Formula	Symmetry	System	Method	Remark	E_surf [J m-2]
TiNi4(110)	#87	4.0 Å film	HSE12s	doubtful: it includes the strain energy of another functional's geometry	2.34
Ir4Al(001)	#87	9.6 Å film	r2SCAN meta-GGA	-	2.98
MoPd2(0001)	#166	13.5 Å film	DFT (PBEsol)	-	1.38
Hf2GaN	R3m	(11-20) surface, 6.3 Å film	DFT (PBEsol)	-	2.09
YInSe2(11-20)	#160	4.0 Å film	HISS	doubtful: it includes the strain energy of another functional's geometry	0.45
Ba2Ag2S2Se(001)	#12	17.8 Å film	r²SCAN+SOC	doubtful: it includes the strain energy of another functional's geometry	0.33
Pb4S2SeTe(10-10)	#166	6.2 Å film	MACE-MPA-0 (machine-learned potential)	-	0.31
ordered W0.5Mo0.5Si(110)	#99	6.7 Å film	optB86b-vdW	doubtful: it includes the strain energy of another functional's geometry	2.46
Ag2Cu3(100)	#123	9.7 Å film	DFT-LDA	doubtful: it includes the strain energy of another functional's geometry	1.62
Hf3Zn2(101)	#123	6.3 Å film	HSE06 hybrid DFT	doubtful: it includes the strain energy of another functional's geometry	1.97
Hf3P(100)	#82	10.6 Å film	r2SCAN meta-GGA	-	2.11
PtAg2Cu3	Pmmm	(110) surface, 6.6 Å film	SevenNet-0 (machine-learned potential)	-	1.08
BeCN2	I-42d	(110) surface, 8.1 Å film	r²SCAN+D4	doubtful: it includes the strain energy of another functional's geometry	0.44
Y3RuIn3Ge2(10-10)	#189	12.5 Å film	PET-OMAD-S (machine-learned potential)	-	1.10
Sr2PtAl(11-20)	#160	8.7 Å film	DFT (PBEsol)	-	0.69
CaPb2Te3	P-3m1	(11-20) surface, 11.3 Å film	r2SCAN meta-GGA	-	0.48
V5Mo(110)	#12	11.0 Å film	DFT (PBEsol)	-	3.09
Ca3Mg4(10-10)	#176	8.1 Å film	TM	doubtful: it includes the strain energy of another functional's geometry	0.74
In2GaAs3(100)	#36	8.2 Å film	rMS-RPBEl	doubtful: it includes the strain energy of another functional's geometry	0.36
Y3BiTe2(010)	#12	13.0 Å film	HSE06 hybrid DFT	doubtful: it includes the strain energy of another functional's geometry	0.71
ScAlGe(100)	#12	8.2 Å film	PET-OMAD-S (machine-learned potential)	-	1.08
MnFe2Co(110)	#25	5.7 Å film	DFT (PBEsol)	-	3.08
FeCoPtNi	R3m	(11-20) surface, 7.8 Å film	MACE-MPA-0 (machine-learned potential)	-	2.09
TiV2(10-10)	#194	13.0 Å film	PET-OMAD-S (machine-learned potential)	-	2.14